Calculated properties

C out-diffusion at the Pd(111) surface, 1.7 C/nm², most stable site at 2.15–4.3 Å depth → most stable site at depth ≤ 2.15 Å by RPBE on rescaled rev-vdW-DF2 geometries -> zero-point-exclusive overall barrier height 1.30 eV
aqueous reaction of water with the GeO2 model cluster Ge(OH)F2-OGe(OH)3 that breaks the Ge–O bond, in neat water with 3 additional explicit waters, associative route by PBE0-D3(BJ)/SMD//B3LYP-D4 (remark: this method missed its lab check) -> ΔG‡(25 °C, largest rise from reactants or any earlier minimum, incl. off-path) 28.8 kJ/mol, log₁₀(k_TST/s⁻¹) per bond (pure H₂O, 25 °C) 7.7
Li2LaTa2O7 (I4/mmm, No. 139), r2SCAN lattice parameters and atomic positions by LAK -> product of bulk resistivity and electron mean free path for current along a, with constant mean free path 26.3 ×10⁻¹⁶ Ω m², ρλ along the c axis at constant λ 12300 ×10⁻¹⁶ Ω m², resistivity times electron mean free path (same λ for all states, from the directional mean of the conductivity) 39.4 ×10⁻¹⁶ Ω m²
molecule of O2 occupying an interstice in an amorphous oxide of In and Zn in the atomic ratio 1:2, at a site beside a void where it rests at charge 0 as a triplet O2 molecule, with O bonded to In at 2.38 Å, and O bonded to In at 2.57 Å, Fermi level at the conduction band minimum, against O2 gas by r2SCAN (remark: a learned potential made the glass; not checked against measurements, and a related check on crystals missed; without dispersion; one site in one model; in a larger cell the conduction band may take its electrons) -> energy required to form the defect in charge state -2 0.54 eV
Hf0.5Zr0.5O2 (polar orthorhombic Pca2₁) doped with La on 6.25% of the cation sublattice and charge-balanced by vacancies on 1.56% of O sites, biaxially strained (-3%) (111) film, single Hf15Zr15La2O63 SQS, coherent polarization reversal, O-crossing path through Pbcm (cation planes traversed) by r2SCAN+rVV10 (remark: this method missed its lab check; real films switch at far lower fields) -> intrinsic coercive field from the maximum slope of the switching path, forward 13.8 MV/cm, intrinsic Ec from the steepest slope of the path (backward) 13.5 MV/cm
orthorhombic Pca2_1 Hf0.5Zr0.5O2 with Y and Sc on 3.12% and 3.12% of the cation sites and compensating V_O on 1.56% of the O sites, stress-free, one Hf15Zr15YScO63 SQS, monodomain, 1 = long axis, 3 = polarization direction with fluorite as the nonpolar reference by r2SCAN (remark: not checked against measurements) -> elastic tensor component C11 357 GPa, elastic tensor component C22 388 GPa, elastic tensor component C33 389 GPa, elastic tensor component C23 129 GPa, elastic tensor component C13 108 GPa, elastic tensor component C12 140 GPa
Cs adatom on free-standing graphene with a tetravacancy (one C and its three nearest neighbours removed) by r2SCAN+rVV10 (remark: not checked against measurements) -> through-sheet diffusion barrier from where the atom lands 6.59 eV
Pt_4 on clean AlN(10-10), not reacted with the substrate by HSE06+D3(BJ)//r2SCAN+rVV10 (remark: the same calculation in r2SCAN+rVV10 missed its lab check; a larger cell may hold a lower, longer shape) -> energy of the heaped or upright form less the flat-lying form 0.24 eV
non-crystalline Al2O3 carrying 7.2 fluorine atoms per nm² of surface, intact adsorbed ClF3, adsorption density 0.90 nm⁻² by r2SCAN on r2SCAN+rVV10 geometries (remark: one small patch, and a learned potential made the glass; the surface is metastable, as it has a lower form; partly dissociated, with a bond stretched by over 18%; a bond of the surface opens) -> vacuum level with the adsorbate relative to that of the adsorbate-free surface -0.44 eV
GeSi3 (P-4m2), Pt on Si's site, an ordered alloy, on the 1c site with 4 Si neighbours at a mean 2.36 Å by DD-RSH-CAM -> shortest Pt–Si bond length, q = +1 2.34 angstrom, Pt displacement from the ideal lattice site, charge state +1 0.06 angstrom, shortest Pt–Si bond length, q = 0 2.32 angstrom, Pt displacement from the ideal lattice site, charge state 0 0.21 angstrom, shortest Pt–Si bond length, q = -1 2.31 angstrom, Pt displacement from the ideal lattice site, charge state -1 0.17 angstrom
C2H5 adsorbate on the Al/Ni-terminated NiAl(110) facet by rev-vdW-DF2 -> q_Bader(ads) -0.62 e, ΔΦ upon adsorption (1 adsorbate per 0.94 nm²) -0.09 eV, highest harmonic vibrational frequency of the adsorbate 2972 cm-1
amorphous In-Ga-O with In:Ga = 2:1, H atom (neighbours Ga at 1.81 Å (which has 5 O), In at 1.83 Å (4 O); nearest O at 2.46 and 2.52 Å) at interstitial H (charge -1; as H on metal; nearest metals Ga at 1.8 Å, In at 1.8 Å, In at 2.9 Å, Ga at 3.0 Å and Ga at 3.3 Å) by HSE06 on r2SCAN geometries (remark: such values missed their lab check, which had only other elements; a learned potential made the glass; usually not the lowest form at this charge) -> ²H QCC (C_Q) 0.070 MHz, electric field gradient asymmetry parameter 0.17
F⁻ binding to [CoF2(H2O)4]⁺ in water (giving [CoF3(H2O)3] + H2O) by ωB97M-V/C-PCM//B3LYP-D4 with no outer waters (remark: the same calculation in ωB97M-V/SMD missed its lab check) -> log stability constant (log₁₀ K) at 25 °C 18.1
surface decomposition of SiH2Cl* to SiH2* + Cl* on the Si termination of TaSi2(10-12) by harmonic transition-state theory on rev-vdW-DF2 (remark: this method missed its lab check on barriers) -> log10(kf/s⁻¹) at 200 °C 10.1, log10(kf/s⁻¹) at 300 °C 10.6, log10(kf/s⁻¹) at 400 °C 10.9, log10(k_rev/s⁻¹) at 300 °C, per site at unit coverages 6.7
extra Na atom in low-density amorphous SiO2, charge state +1, averaged over cells by r2SCAN+rVV10 on r2SCAN geometries (remark: not checked against measurements; the glass is a bond-switching model) -> Em (10 Å, from lowest-energy site) 0.45 eV
ZnO (wurtzite), Sr content 4.17% of cation sites, unstressed single-domain crystal, disorder represented by a single Zn46Sr2O48 quasirandom cell by PBEsol (remark: not checked against measurements) -> elastic tensor component C11 193 GPa, elastic tensor component C12 119 GPa, elastic tensor component C13 107 GPa, elastic tensor component C33 200 GPa, elastic tensor component C44 34 GPa